| Crystal | Symmetry | Theory | B0 [GPa] |
|---|---|---|---|
| ZnCd3STe3 | #160 | PET-OMat-S (machine-learned potential) | 40 |
| MnFeZnAl | #47 | r²SCAN | 115 |
| Mg4Co3RhSi2 | #38 | MACE-MPA-0 (machine-learned potential) | 101 |
| CsKAl2Te4 | #5 | GGA-PBEsol | 12 |